Calculated properties

| crystal | symmetry | system | method | remark | formation energy ΔE$_f$ with the Fermi level at the center of the bandgap [eV] |
|---|---|---|---|---|---|
| orthorhombic calcium zirconate | Pnma | Fe$_{\mathrm{Zr}}$, in the growth that favours it most | r2SCAN with HSE06 band edges | - | 0.19 |
| clinopyroxene magnesium metagermanate | C2/c | Mg$_{\mathrm{Ge}}$, in the growth that favours it most | r2SCAN with HSE06 band edges | - | 3.18 |
| ordered Mg$_{0.25}$Cd$_{0.75}$O | P-43m | V$_{\mathrm{O}}$, in the growth that favours it most | r2SCAN with HSE06 band edges | further charges may be stable | -0.42 |
| AgBiCr$_2$O$_8$ | I-4 | Sn$_{\mathrm{Bi}}$, in equilibrium with the phases into which the crystal would decompose | r2SCAN with HSE06 band edges | further charges may be stable; By its imaginary polar vibration the perfect crystal would distort at 0 K, and these numbers are for the undistorted form | 1.59 |
| CaAl2O4 | P21/m | Ca on Al's site, site 2e at 0.35 0.25 0.87, in the growth that favours it most | r2SCAN with HSE06 band edges | further charges may be stable | 1.19 |
| Ba$_2$GaGeN | P2$_1$/m | N$_{\mathrm{Ge}}$, in the growth that favours it most | r2SCAN+rVV10 with HSE06 band edges | further charges may be stable | 1.14 |
| wurtzite ZnO | P63mc | Ge on Zn's site, in the growth that favours it most | r2SCAN with HSE06 band edges | further charges may be stable | -1.53 |
| CaAlTaO5 | C2/c | Al on Ta's site, in the growth that favours it most | r2SCAN with HSE06 band edges | - | 0.97 |
| Ba$_2$SrWO$_6$ | C2/m | La$_{\mathrm{Ba}}$, in the growth that favours it most | r2SCAN with HSE06 band edges | further charges may be stable | -0.66 |
| La2OSeF2 | R-3m | F on O's site, in the growth that favours it most | r2SCAN with HSE06 band edges | - | -0.79 |
| tetragonal scheelite bismuth vanadate | - | Mo$_{\mathrm{V}}$, in the growth that favours it most | r2SCAN with HSE06 band edges | further charges may be stable | -0.75 |
| Ba$_2$ScO$_3$F | I4mm | K$_{\mathrm{Ba}}$, site 2a at 0 0 0, in the growth that favours it most | r2SCAN with HSE06 band edges | further charges may be stable | -0.48 |